DFT results

## cubic antiperovskite Ca₃NP
DFT (PBE) results
Hill shear modulus: 53.77 GPa
Young's modulus (Voigt–Reuss–Hill average): 125.6 GPa
elastic stiffness constant C11: 147.0 GPa
elastic stiffness constant C12: 21.00 GPa
elastic stiffness constant C44: 48.36 GPa
Poisson's ratio (Voigt–Reuss–Hill average): 0.168

## MoSi₄W (C2/m)
DFT (PBEsol) results
cell length a: 8.457 angstrom
lattice parameter b: 3.201 angstrom
c: 6.401 angstrom
D_calc: 8.121 g/cm^3
⟨dNN⟩: 2.594 angstrom
β (conventional cell): 112.2 degrees